{"compound": "GaN (gallium nitride)", "system": "complex formed by Ga-site Al and Ga-site Ca, charge -1, atom: Ca with 4 N at 2.22 to 2.24 Å, part of the defect", "method": "HSE06 ΔSCF on r²SCAN geometries", "remark": "such values missed their lab check, which had only other elements", "core-level Ca 2p binding-energy shift (relative to Ca on Ga's site at charge -1) [eV]": 0.03}
{"compound": "β-Ga2O3", "space_group": "C2/m", "system": "Ca on Ga's site next to interstitial Li, charge 0, on the Ga site with 6 O at 1.94 to 2.07 Å, atom: Ca with 6 O at 2.16 to 2.33 Å, part of the defect", "method": "HSE06 ΔSCF on r²SCAN geometries", "remark": "such values missed their lab check, which had only other elements", "core-level Ca 2p binding-energy shift (relative to Ca on Ga's site at charge -1) [eV]": 0.47}
{"compound": "C-type yttrium oxide", "system": "complex formed by Y-site Ca and Y-site Zr, charge 0, on the Y site with 6 O at 2.28 Å and the Y site with 6 O at 2.25 to 2.33 Å, atom: Ca with 6 O at 2.35 to 2.46 Å, part of the defect", "method": "r²SCAN ΔSCF", "remark": "such values missed their lab check, which had only other elements", "core-level Ca 2p binding-energy shift (relative to Ca on Y's site at charge -1) [eV]": 0.38, "initial-state part of the Ca 2p shift (relative to Ca on Y's site at charge -1) [eV]": 0.37, "final-state (screening) part of the Ca 2p shift (relative to Ca on Y's site at charge -1) [eV]": 0.01}
{"compound": "rhombohedral lanthanum aluminate", "system": "complex formed by La-site Ca and Al-site Si, charge 0, atom: Ca with 12 O at 2.49 to 2.88 Å, part of the defect", "method": "HSE06 ΔSCF on r²SCAN geometries", "remark": "such values missed their lab check, which had only other elements", "core-level Ca 2p binding-energy shift (relative to Ca on La's site at charge -1) [eV]": 0.11}